Calculated properties

| Compound | Space group | System | lab value | Functional | Result |
|---|---|---|---|---|---|
| Ni3Co2Fe3 | P3m1 | substitutional Mn impurity at the Fe site (MnFe) (site 1 of 3), 16.7% Mn-doped | - | PBEsol | a-axis length 2.457 Å; lattice constant c 16.08 Å; mean distance between the dopant and its 12 nearest neighbours 2.431 Å; ΔV/V (per-atom volumes) -0.855 % |
| B1 SrTe | - | - | a = 6.66 Å (NaCl type, 298 K), density 4.83 g/cm³ (rock-salt) | PBEsol | a-axis length 6.614 Å; ρ 4.940 g/cc; avg. NN distance rNN 3.307 Å; mean bond length at the Te site for 6-fold coordination 3.307 Å |